Calculations on rubidium zinc chromium fluoride (RbZnCrF6) (P312, #149) with PET-OMat-S (machine-learned potential) yield a lowest optical phonon at the zone centre (negative if imaginary) of 69.95 cm⁻¹.

With MACE-MPA-0 (machine-learned potential), we obtain for the Re-Fe-Ni compound ReFe5Ni (R3m, #160) a lowest optical phonon at the zone centre (negative if imaginary) of 27.26 cm⁻¹.

With SevenNet-0 (machine-learned potential), we obtain for NaTi2Cl6 (P-31m) a lowest optical phonon at the zone centre (negative if imaginary) of 46.08 cm⁻¹.

Calculations on lutetium scandium niobium oxide (Lu2ScNbO7) (Cmcm, #63) with MACE-MPA-0 (machine-learned potential) yield a lowest optical phonon at the zone centre (negative if imaginary) of -213.9 cm⁻¹.

Calculations on the Mg-Sc-Al compound MgScAl6 (P4/mmm, #123) with GGA-PBEsol yield a lowest optical phonon at the zone centre (negative if imaginary) of 140.1 cm⁻¹.

Calculations on the Y-Pd-In compound Y6PdIn2 (P-62m, #189) with MACE-MPA-0 (machine-learned potential) yield a lowest optical phonon at the zone centre (negative if imaginary) of 44.99 cm⁻¹.

With PET-OMat-S+D3(BJ) (machine-learned potential), we obtain for Al5InSb2As4 (P3m1, #156) a lowest optical phonon at the zone centre (negative if imaginary) of 30.30 cm⁻¹.

Calculations on the Pd-Ni-Ga compound Pd2NiGa (P4/mmm, #123) with GGA-PBEsol yield a lowest optical phonon at the zone centre (negative if imaginary) of 108.3 cm⁻¹.